Calculated properties

the product complex of the gas-phase ligand exchange RuF5 + SiCl4 → RuClF4 + SiCl3F, quartet / ωB97X-D3(BJ) / length of the Ru–F bond that is cleaved in the reaction 2.29 Å / Mayer bond order of the reaction's scissile Ru–F bond 0.16 / length of the Si–Cl bond that is cleaved in the reaction 5.67 Å / Mayer bond order of the reaction's scissile Si–Cl bond 0.00 / Ru-Cl internuclear distance for the bond formed in going from reactants to products 2.15 Å / Mayer bond order of the new Ru–Cl bond made by the reaction 1.22